Calculated properties

rutile TiO2 with 2 Sc for Ti and 1 Mo for Ti in 16 formula units, lowest arrangement found, stress-free, space group Fmm2, the ideal rutile cell's axes a ≤ b; PBEsol on r2SCAN+rVV10 geometries (remark: this method missed its lab check; the rutile cell can't hold a distortion that may lower it; functionals give different space groups); optical permittivity along a 6.96; optical permittivity along b 6.96; optical permittivity along c 8.15
anatase-type TiO2 with Ti-site co-doping by 1 In and 1 P per 16 formula units, zero-stress geometry in Pm, lowest-energy atomic arrangement found, directions of the perfect anatase cell, taking a ≤ b; PBEsol on r2SCAN+rVV10 geometries (remark: this method missed its lab check); optical permittivity along a 6.54; optical permittivity along b 6.05; optical permittivity along c 5.66
a (001) superlattice of rock-salt MgO and ZnO, 2 and 2 cation planes in turn, stress-free, space group P4/nmm, pseudocubic axes a ≤ b; PBEsol (remark: the same calculation in PBEsol on the r2SCAN+rVV10 structure missed its lab check); optical permittivity along a 4.23; optical permittivity along b 4.23; optical permittivity along c 4.04
perovskite SrZrO3 with 1 La and 1 K co-substituted on the Sr site in 8 formula units, cell relaxed to zero stress, most favorable configuration found, in space group Pm, pseudocubic coordinate system with a ≤ b ≤ c; PBEsol on r2SCAN+rVV10 geometries (remark: this method missed its lab check); optical permittivity along a 4.69; optical permittivity along b 4.70; optical permittivity along c 4.72
SrTiO3 (perovskite, 8 f.u. cell, 2 Nd in place of Sr, 2 Al in place of Ti), monoclinic Cm, one special quasirandom structure, stress-free, pseudocubic axes a ≤ b ≤ c; PBEsol (remark: the same calculation in PBEsol on the r2SCAN+rVV10 structure missed its lab check); optical permittivity along a 5.73; optical permittivity along b 5.71; optical permittivity along c 5.71
a (111) superlattice of rock-salt SrO and BaO, 2 and 2 cation planes in turn, stress-free, space group R-3m, pseudocubic axes a ≤ b ≤ c; PBEsol (remark: the same calculation in PBEsol on the r2SCAN+rVV10 structure missed its lab check); optical permittivity along a 4.12; optical permittivity along b 4.12; optical permittivity along c 4.12
perovskite-phase GdScO3, (111) epilayer with +2% biaxial strain, sp. gr. P21/c, pseudocubic a ≤ b ≤ c; LDA (remark: the same calculation in PBEsol on the r2SCAN+rVV10 structure missed its lab check); optical permittivity along a 4.94; optical permittivity along b 4.94; optical permittivity along c 4.68
(111)-oriented BaTiO3/BaZrO3 perovskite superlattice, 1 and 1 cation planes in turn, stress-free, space group Fm-3m, pseudocubic axes a ≤ b ≤ c; LDA (remark: the same calculation in PBEsol on the r2SCAN+rVV10 structure missed its lab check); optical permittivity along a 5.66; optical permittivity along b 5.66; optical permittivity along c 5.66
rutile-type TiO2 with 4 substitutional P and 1 vacancy, both on the Ti sublattice, per 16 formula units, lowest-energy configuration in the search, zero-stress geometry, symmetry P1, a ≤ b along the parent rutile axes; PBEsol on r2SCAN+rVV10 geometries (remark: this method missed its lab check; the rutile cell can't hold a distortion that may lower it); optical permittivity along a 5.01; optical permittivity along b 5.10; optical permittivity along c 5.70
periodic anatase TiO2/SiO2 (100) heterostructure, 3 and 1 cation planes in turn, stress-free, space group Pmma, the ideal anatase cell's axes; PBEsol (remark: the same calculation in PBEsol on the r2SCAN+rVV10 structure missed its lab check); optical permittivity along a 5.93; optical permittivity along b 6.12; optical permittivity along c 5.63
rutile-phase TiO2 containing 4 Zn and 8 Sb in place of Ti atoms per 12 formula units, minimum-energy configuration among those sampled, fully optimized, P42/mnm symmetry, axes as in undistorted rutile, ordered a ≤ b; PBEsol (remark: the same calculation in PBEsol on the r2SCAN+rVV10 structure missed its lab check; the gap is narrow, which makes responses unsure); optical permittivity along a 4.77; optical permittivity along b 4.77; optical permittivity along c 5.08
rutile-phase TiO2 containing 1 Zn and 2 Sb in place of Ti atoms per 16 formula units, lowest-energy configuration found, zero stress, Fmm2, ideal rutile axes a ≤ b; LDA (remark: the same calculation in PBEsol on the r2SCAN+rVV10 structure missed its lab check; the rutile cell can't hold a distortion that may lower it); optical permittivity along a 6.68; optical permittivity along b 6.68; optical permittivity along c 7.83
periodic anatase TiO2/ZrO2 (100) heterostructure, alternating 2 and 2 cation layers, stress-free, SG P2/c, directions along the undistorted anatase axes; PBEsol on r2SCAN+rVV10 geometries (remark: this method missed its lab check); optical permittivity along a 5.63; optical permittivity along b 5.34; optical permittivity along c 5.16
anatase TiO2 with 1 Zn_Ti + 1 Zn_i per 16 f.u., zero-stress geometry in Pm, lowest-energy atomic arrangement found, directions of the perfect anatase cell, taking a ≤ b; PBEsol (remark: the same calculation in PBEsol on the r2SCAN+rVV10 structure missed its lab check; functionals give different space groups); optical permittivity along a 6.72; optical permittivity along b 6.51; optical permittivity along c 6.07
rutile TiO2/GeO2 (101) superlattice, fully relaxed P21/c cell, 3/1 cation-plane repeat, ideal rutile coordinate system; LDA (remark: the same calculation in PBEsol on the r2SCAN+rVV10 structure missed its lab check); optical permittivity along a 6.39; optical permittivity along b 6.49; optical permittivity along c 7.47
perovskite SrZrO3 with 1 Zr for Sr and 1 Sr vacancy in 8 formula units, lowest arrangement found, stress-free, space group Pmm2, pseudocubic axes a ≤ b ≤ c; PBEsol (remark: the same calculation in PBEsol on the r2SCAN+rVV10 structure missed its lab check); optical permittivity along a 4.74; optical permittivity along b 4.63; optical permittivity along c 4.66